Computed values

Task: estimate the harmonic transition-state theory on rev-vdW-DF2 result for the reaction Ir(EtCp)(chd)* + O* → Ir(cyclo[CH2CHCHCHCHCH])(EtCp)* + OH* on Ir(111) (chd: 1,3-cyclohexadiene) (remark: this method missed its lab check on barriers; an adsorbate's ring lies on the surface, and has nearly left its metal).
Answer: log10 of the backward rate constant in s⁻¹ (300 °C, per site at unit coverages) -17.0